Calculations on Sn substituting for Ti at the 180° domain wall on (100) in tetragonal BaTiO3 (a and b locked to those of SrTiO3, defect with q = 0 at (0.5, 0.5, 0.5) (non-polar parent cell, fractional), A_wall = 65 Å² per defect) with r2SCAN+rVV10 yield a shortest bond of Sn (at its best place at the wall) of 2.01 Å, a Bader charge of Sn (at its best place at the wall) of 2.57 e, a shortest bond of Sn (in its preferred domain) of 2.01 Å and a Bader charge of Sn (in its preferred domain) of 2.57 e.